Relaxed structures from a DFT study of the reaction GaCl(g) + H* → GaHCl* (insertion in a surface bond) at a surface N atom on H-covered InN(000-1)

They can include metastable forms and reference structures, such as a clean host or a free molecule. Learned potentials proposed many of the starting structures, and made any amorphous part.

A slab (ClGaH27In48N51), relaxed in r2SCAN+rVV10 with the first 45 atoms held:
128
Lattice="12.2549 0 0 -6.1275 10.6131 0 0 0 27.5" pbc="T T F"
H 3.659 0.852 6
H 9.687 2.743 6
H -1.092 3.481 6
H -2.468 4.389 6
H 3.56 6.281 6
H 5.036 7.019 6
H 3.659 7.927 6
H -2.567 9.818 6
H -1.092 10.556 6
N 4.085 0 6.337
N -2.042 3.538 6.337
N 4.085 7.075 6.337
H 10.213 0 6.707
H 1.021 1.769 6.707
H 7.149 1.769 6.707
H 4.085 3.538 6.707
H 1.021 5.307 6.707
H 7.149 5.307 6.707
H -2.043 7.075 6.707
H -5.106 8.844 6.707
H 1.021 8.844 6.707
In 4.085 0 8.457
In 10.213 0 8.457
In 1.021 1.769 8.457
In 7.149 1.769 8.457
In -2.042 3.538 8.457
In 4.085 3.538 8.457
In 1.021 5.307 8.457
In 7.149 5.307 8.457
In -2.043 7.075 8.457
In 4.085 7.075 8.457
In -5.106 8.844 8.457
In 1.021 8.844 8.457
N 2.042 0 9.145
N 8.17 0 9.145
N -1.021 1.769 9.145
N 5.106 1.769 9.145
N 2.042 3.538 9.145
N 8.17 3.538 9.145
N -1.021 5.307 9.145
N 5.106 5.307 9.145
N -4.085 7.075 9.145
N 2.042 7.075 9.145
N -1.021 8.844 9.145
N 5.106 8.844 9.145
In 2.052 0.001 11.307
In -1.025 1.777 11.307
In 5.103 1.761 11.307
In 2.041 3.54 11.291
In 8.179 3.537 11.307
In -1.024 5.3 11.31
In 5.104 5.312 11.304
In -4.083 7.076 11.289
In 2.044 7.076 11.305
In 5.104 8.84 11.304
In -1.024 8.852 11.31
In 2.041 10.611 11.291
N 4.085 0.001 12.029
N 10.214 -0.001 11.997
N 1.021 1.769 11.998
N 7.148 1.77 11.998
N -2.042 3.538 12.029
N 4.086 3.539 11.997
N 1.022 5.309 12.008
N 7.148 5.307 11.998
N -2.041 7.076 11.999
N 4.083 7.076 12.015
N -5.107 8.845 11.998
N 1.022 8.842 12.008
In 10.218 0.007 14.147
In 4.09 3.531 14.147
In 7.152 5.3 14.147
In -5.103 8.851 14.147
In 4.086 0 14.195
In 1.015 1.758 14.151
In 7.143 1.78 14.151
In -2.042 3.538 14.195
In 1.018 5.317 14.165
In -2.028 7.076 14.153
In 4.072 7.076 14.167
In 1.018 8.834 14.165
N 8.172 0.004 14.862
N -1.015 1.756 14.874
N 5.112 1.782 14.875
N 2.044 3.534 14.862
N 8.156 3.54 14.872
N -1.016 5.316 14.874
N 5.107 5.306 14.86
N -4.084 7.075 14.865
N 2.043 7.075 14.899
N -1.016 8.835 14.874
N 5.107 8.845 14.86
N -4.099 10.611 14.872
In 2.124 0.002 17.042
In 8.167 0.009 16.995
In 5.07 1.7 17.044
In -1.057 1.838 17.044
In 2.039 3.529 16.995
In 8.251 3.535 17.042
In -1.06 5.238 17.047
In 5.1 5.334 16.996
In -4.07 7.076 16.998
In 5.1 8.817 16.996
In -1.06 8.914 17.047
In 2.07 7.075 17.074
N 1.015 5.291 17.643
N 1.015 8.86 17.643
N 4.084 0.004 17.73
N 1.018 1.758 17.669
N 7.146 1.78 17.669
N 4.092 3.546 17.663
N 10.211 3.534 17.73
N 7.15 5.305 17.658
N -2.032 7.076 17.671
N 4.103 7.076 17.745
N -5.105 8.846 17.658
N 4.092 10.605 17.663
H 1.028 1.779 18.691
H 7.156 1.759 18.69
H 4.079 3.557 18.685
H 1.048 5.332 18.665
H 7.134 5.331 18.68
H -2.04 7.075 18.693
H 1.048 8.819 18.665
H 7.133 8.821 18.68
H 4.079 10.595 18.685
Ga 4.385 7.081 19.728
Cl 2.073 7.074 20.281
